* bare Cu2O(111) surface, surface Cu atom (bonded to O, and to 2 C of the adsorbate; 0.4 Å below the adsorbate-free surface's top heavy atom) beside intact adsorbed Ru(EtCp)2, surface coverage 0.81 nm⁻²: r2SCAN ΔSCF on r2SCAN+rVV10 geometries (remark: its lab check passed, but had no case like this; another termination may be more stable; the surface is metastable, as it has a lower form; less sure for a transition metal in a compound) core-level Cu 2p3/2 binding-energy shift (relative to the substrate's own line) 0.51 eV, initial-state part of the Cu 2p3/2 shift (relative to the substrate's own line) 0.00 eV, final-state (screening) part of the Cu 2p3/2 shift (relative to the substrate's own line) 0.51 eV